Simulation summary

Formula, Space group, Theory, Static ε_r
C1 Cs1 P1, R3m, PBEsol, 5